Calculated properties

## Pt2In3 [P-3m1], (10-10) surface, 7.9 Å film
PBEsol results
surface energy: 1.31 J/m²

## V8Ir [I4/mmm], (100) surface, 13.3 Å film
PBEsol results
surface energy: 3.23 J/m²

## CsCl-type YAl, (110) facet, 7.6 Å thick film
HSE06 results
remark: doubtful: it includes the strain energy of another functional's geometry
surface energy: 1.23 J/m²

## ThAsS [P4/nmm, no. 129], (100) facet, 7.9 Å thick film
r2SCAN+SOC results
remark: doubtful: it includes the strain energy of another functional's geometry
surface energy: 0.87 J/m²